Computed values

## hafnium tantalum molybdenum carbide (HfTaMoC3) (#164)
r²SCAN results
unit cell dimension a: 3.179 Å
c-axis length: 15.48 Å
ρ: 12.05 g/cc
average nearest-neighbour interatomic distance: 2.224 Å
shortest Ta–neighbor distance in the first coordination shell: 2.228 Å
maximum first-shell bond length around tantalum: 2.235 Å

## gold gallium telluride (AuGaTe2) (#187)
LDA results
formation enthalpy: 0.25 eV/atom

## barium strontium titanium oxide (BaSr2Ti3O9) (#123)
PBEsol results
formation enthalpy: -3.28 eV/atom

## SnReS2Se2 (#156), under uniaxial strain of -3% in the [11-20] direction
r²SCAN+rVV10 results
D(E_F): 0.406 states/eV per atom